Relaxed structures from a DFT study of Si on C's site next to Ti on Si's site in SiC (P63mc); 4H polytype, on the quasi-cubic site of C and the quasi-cubic site of Si

They can include metastable forms, forms that only their symmetry keeps from distorting, and reference structures, such as a clean host or a free molecule. Many lattices were held, and may come from another functional. Learned potentials proposed many of the starting structures, and made any amorphous part.

A supercell with the defect (79 C, 80 Si and 1 Ti atoms, charge +1, net moment 1 μB), relaxed in HSE06:
160
Lattice="-6.1558 10.6622 0 7.6948 -2.6655 -10.0772 -12.3116 -5.3311 0" pbc="T T T"
Si -0.059 -5.337 -10.074
Si 1.519 -2.623 -10.071
Si 4.646 -2.616 -10.072
Si -4.649 2.616 -10.075
Si -1.509 2.626 -10.072
Si 0.06 5.331 -10.072
Si -3.078 5.333 -8.437
C -6.149 -5.296 -8.183
C -3.112 -5.325 -8.183
C -7.692 -2.672 -8.182
C -4.614 -2.657 -8.182
C -1.547 -2.665 -8.182
C 1.497 -2.598 -8.188
C 4.666 -2.588 -8.188
C -9.199 -0.002 -8.189
C -6.159 -0.032 -8.184
C -3.077 -0.002 -8.183
C 0 0.001 -8.19
C 3.076 0.007 -8.19
C -4.66 2.589 -8.192
C -1.5 2.599 -8.19
C -10.769 2.67 -8.188
C -7.704 2.66 -8.19
C 1.549 2.665 -8.189
C -6.247 5.332 -8.191
C 0.093 5.337 -8.188
Si -4.633 -6.216 -7.559
Si -3.088 -3.55 -7.554
Si -0.01 -3.551 -7.558
Si -6.146 -3.536 -7.55
Si -7.687 -0.903 -7.556
Si -4.613 -0.893 -7.552
Si -1.537 -0.887 -7.561
Si 1.52 -0.855 -7.555
Si 4.635 -0.839 -7.559
Si -6.185 1.731 -7.562
Si 0.021 1.747 -7.556
Si -9.235 1.772 -7.56
Si -3.078 1.77 -7.558
Si 3.08 1.776 -7.561
Si -7.751 4.439 -7.562
Si 1.594 4.441 -7.556
Si 0.012 7.116 -7.554
Si -4.813 4.33 -7.538
Si -1.344 4.338 -7.538
Si -3.075 7.331 -7.535
C -7.699 -6.212 -5.666
C -9.239 -3.557 -5.667
C -10.763 -0.89 -5.661
C -7.695 -0.892 -5.66
C -1.537 -0.886 -5.663
C 1.535 -0.882 -5.66
C -12.313 1.777 -5.661
C -9.237 1.774 -5.664
C -6.163 1.773 -5.67
C -3.079 1.786 -5.667
C 0.003 1.773 -5.662
C -10.78 4.441 -5.662
C -7.703 4.439 -5.669
C -4.641 4.429 -5.657
C -1.516 4.434 -5.656
C -6.151 7.104 -5.666
C -3.077 7.133 -5.655
C -3.083 -3.551 -5.639
C -6.151 -3.547 -5.635
C -4.615 -0.891 -5.638
Si -7.71 -2.666 -5.051
Si -1.525 -2.664 -5.054
Si -6.163 0.007 -5.051
Si -3.069 0.014 -5.054
Si -9.233 5.322 -5.053
Si -3.078 5.332 -5.081
Si -6.164 -5.337 -5.05
Si -4.615 -2.662 -5.018
Si -12.297 0.003 -5.033
Si -9.232 0.001 -5.036
Si 0.002 0.003 -5.034
Si 3.075 0.003 -5.039
Si -13.844 2.674 -5.035
Si -10.773 2.664 -5.04
Si -7.7 2.663 -5.045
Si -4.624 2.657 -5.036
Si -1.532 2.662 -5.035
Si 1.538 2.666 -5.04
Si -6.168 5.331 -5.037
Si -4.619 8.007 -5.034
C -10.784 -2.667 -3.152
C -7.73 -2.676 -3.165
C -6.163 0.028 -3.166
C -3.066 0.034 -3.167
C -13.852 2.658 -3.152
C -7.692 2.666 -3.158
C -4.619 2.664 -3.151
C -1.538 2.674 -3.152
C -12.336 5.306 -3.165
C -9.212 5.309 -3.168
C -6.156 5.33 -3.151
C -3.079 5.328 -3.177
C -7.659 7.989 -3.167
C -4.607 7.995 -3.15
C -9.237 -5.333 -3.149
C -12.308 0.003 -3.148
C -9.235 0 -3.146
C 0.001 0.001 -3.145
C -10.771 2.663 -3.149
C -4.615 -2.665 -3.018
Si -6.28 -1.708 -2.558
Si -2.949 -1.703 -2.557
Si -10.774 6.075 -2.558
Si -10.772 -4.44 -2.516
Si -7.706 -4.45 -2.518
Si -12.314 -1.77 -2.52
Si -9.263 -1.774 -2.516
Si -13.855 0.88 -2.528
Si -10.774 0.889 -2.515
Si -7.707 0.905 -2.517
Si -4.615 0.897 -2.518
Si -1.52 0.913 -2.513
Si -12.319 3.527 -2.515
Si -9.225 3.534 -2.519
Si -15.382 3.551 -2.519
Si -6.155 3.554 -2.52
Si -3.078 3.559 -2.528
Si -7.685 6.216 -2.519
Si -4.609 6.217 -2.527
Si -6.125 8.889 -2.514
Ti -10.771 7.994 -0.854
C -6.311 -1.691 -0.652
C -10.774 6.038 -0.655
C -9.069 8.979 -0.651
C -10.77 -4.438 -0.621
C -12.317 -1.764 -0.626
C -9.272 -1.777 -0.624
C -13.856 0.875 -0.629
C -10.775 0.889 -0.62
C -7.709 0.908 -0.626
C -4.615 0.89 -0.623
C -1.517 0.926 -0.622
C -12.326 3.519 -0.625
C -9.222 3.531 -0.628
C -15.374 3.551 -0.624
C -6.155 3.554 -0.626
C -3.081 3.556 -0.629
C -13.852 6.217 -0.624
C -7.689 6.22 -0.624
C -4.609 6.218 -0.627
C -6.112 8.887 -0.625
Si -12.304 -5.327 -0.001
Si -10.798 -2.663 0.001
Si -13.847 -2.641 0
Si -12.313 0.004 -0.002
Si -9.243 0 0
Si -13.855 2.64 -0.001
Si -16.903 2.661 -0.002
Si -10.773 2.659 0
Si -7.692 2.666 0.001
Si -4.617 2.672 -0.004
Si -15.396 5.325 -0.002
Si -6.145 5.328 -0.003
Si -3.078 5.324 -0.001
